Computed values

CO$_{2}$-III by GW (G₀W₀@r2SCAN) -> computed bandgap 10.76 eV
rock-salt GaN, (110) plane strained biaxially by +1.5% by DD-RSH-CAM -> computed bandgap 2.11 eV; vs measured: unstrained GaN (wurtzite, P63mc): band gap 3.42 eV
MgHg$_{2}$Zn$_{3}$Te$_{6}$ (Pmm2) by DD-r2SCANH -> computed bandgap 1.50 eV
Mg$_{3}$HfIr$_{8}$ (P3m1) by rev-vdW-DF2 -> computed bandgap 0.00 eV
Y$_{6}$As$_{2}$SbBi$_{3}$ (C2/m) by r²SCAN -> computed bandgap 0.00 eV
BaMgAu (P-62m), -1.5% uniaxial strain along [11-20] by TM -> computed bandgap 0.00 eV
C$_{4}$N$_{5}$S$_{3}$ (P$\bar{1}$), (100) plane strained biaxially by -1% by LDA -> computed bandgap 0.00 eV
ordered Mg$_{0.5}$Zn$_{0.5}$S$_{0.5}$Se$_{0.5}$ (Pm), +1.6% biaxial strain in (001), no Poisson relaxation by GW (G₀W₀@r2SCAN) -> computed bandgap 3.52 eV
CuAg5As2S8 (C2) by MS-PBEl -> computed bandgap 0.68 eV
C12H4I4O2S4 (P-1), at 3 GPa by r2SCAN+D3(BJ) -> computed bandgap 0.00 eV
Pb$_{6}$CdSnSe$_{8}$ (P2/m), -1.5% [100] uniaxial strain, lateral dimensions fixed by GGA-PBEsol -> computed bandgap 0.00 eV
W3Se3S2Te (Cm) by HSE06+D3 -> computed bandgap 1.35 eV
ordered Ba$_{3}$Mo$_{0.5}$W$_{0.5}$O$_{6}$ (R$\bar{3}$) by HSE06 -> computed bandgap 3.99 eV
PtAg$_{3}$Cu$_{4}$ (Pmm2) by SCAN -> computed bandgap 0.00 eV
Hf2ReS5Te (Cm, monoclinic) by rev-vdW-DF2 -> computed bandgap 0.00 eV
CuNCO (P2$_{1}$/m), (001) plane strained biaxially by -0.75% by GW (G₀W₀@HSE06) -> computed bandgap 5.10 eV
Zn$_{3}$Al$_{4}$Ga (R$\bar{3}$m), +3.6% [1$\bar{1}$00]/[11$\bar{2}$0] shear strain by optB88-vdW -> computed bandgap 0.00 eV
β-B2O3 (Cmc21) by HSE06 -> computed bandgap 10.63 eV; vs measured: B2O3 (amorphous): optical gap 7.2 eV
ordered Cs$_{0.5}$K$_{0.5}$TiO$_{6}$I (C2), (001) plane strained biaxially by +1.6% by GW (G₀W₀@PBE) -> computed bandgap 4.30 eV
C$_{9}$H$_{5}$N (P$\bar{1}$), at 2 GPa by HSE06+D3(BJ) -> computed bandgap 3.69 eV
IrNi$_{5}$CuAg (Immm) by GGA-PBEsol -> computed bandgap 0.00 eV
21R-SiC, at 4 GPa by GFN1-xTB (tight binding) -> computed bandgap 2.19 eV; vs measured: SiC (21R, R3m) at ambient pressure: band gap 2.86 eV (4.2 K, indirect, exciton gap (exciton binding energy not added))
CaTiPb$_{2}$O$_{6}$ (P4mm) by WC -> computed bandgap 0.54 eV
8H-ZnS (P63mc), -1.2% biaxial strain in the (11-20) plane by HSE06 -> computed bandgap 3.36 eV; vs measured: unstrained ZnS (8H, P63mc): band gap 3.83 eV
octafluoronaphthalene (C$_{10}$F$_{8}$) by LDA -> computed bandgap 2.94 eV
CrCo$_{2}$ (Cm), at 8 GPa by GGA-PBEsol -> computed bandgap 0.00 eV
ordered Si$_{1.5}$Ge$_{0.5}$C (Cmc2$_{1}$), +0.5% strain applied along the [100] axis by HSE06 -> computed bandgap 1.80 eV
V4Mo3Mn (P4/mmm) by LAK -> computed bandgap 0.00 eV
Co$_{3}$Ni$_{2}$ (P4/mmm) by HSE03 -> computed bandgap 0.00 eV
SiO$_{2}$ (C2/m) by B3LYP -> computed bandgap 8.31 eV; vs measured: SiO2 (amorphous): band gap 8.9 eV (approximate)
LaAu$_{5}$ (P6/mmm), cell parameters taken from PuAu$_{5}$ by GGA-PBEsol -> computed bandgap 0.00 eV
chalcopyrite AgGaSe$_{2}$ by r2SCAN50 -> computed bandgap 3.88 eV; vs measured: band gap 1.8 eV (chalcopyrite, 298 K, direct)